compound; symmetry; system; method; remark; result
trigonal SrRa2Po3; No. 164; -; r2SCAN meta-GGA; -; "hole mass (harmonic mean over directions) 0.386 m_e; shear modulus (Hill average) 15.84 GPa; Young's modulus (Hill average) 39.81 GPa; elastic constant C11 46.57 GPa; elastic constant C12 14.54 GPa"
monoclinic InSc2Cd; No. 12; -; PET-MAD-S 1.6 (machine-learned potential); -; volume 22.1 Å³/atom
orthorhombic perovskite GaYO3; -; C substituting for O (4-fold site), 1/24 substitution; HSE06 hybrid DFT; -; substitution energy 8.64 eV
Ni2SiO4; Fd-3m; C substituting for Si, 1 in 4; HSE06 hybrid DFT; doubtful: it includes the strain energy of another functional's geometry; substitution energy 7.04 eV
triclinic K2GeSe3; No. 2; Cl substituting for Se (site 1 of 3), 1/18 substitution; r2SCAN meta-GGA; -; "calculated widest gap near the Fermi level 0.765 eV; calculated gap between filled and empty levels 0.765 eV"
Sb2OSSe; C2/m; sheet, 1 layer; MACE-MPA-0+D3(BJ) (machine-learned potential); -; formation energy -0.61 eV/atom
cubic NpSb (neptunium antimonide); No. 225; (001) facet, 9.2 Å thick film; SevenNet-0 (machine-learned potential); -; surface energy 0.66 J/m2
monoclinic Al6NAsSb4; No. 5; neutral Sb vacancy (site 4 of 4), 36-atom supercell; r2SCAN meta-GGA; -; calculated gap between filled and empty levels 0.000 eV
Ta4Rh5In; P4/mmm; (110) surface, 8.1 Å film; HSE06 hybrid DFT; doubtful: it includes the strain energy of another functional's geometry; surface energy 2.47 J/m2
tetragonal ordered AgIn0.5Ga0.5Te2(100); No. 121; 9.4 Å thick film; r2SCAN meta-GGA; -; ionization potential 4.91 eV
orthorhombic ordered Sc0.5In0.5N(010); No. 26; 18.3 Å thick film; DFT (PBEsol); -; ionization potential 5.28 eV
orthorhombic ordered SnS0.5Se0.5; No. 26; sheet, number of layers: 1; rev-vdW-DF2; -; formation energy -0.39 eV/atom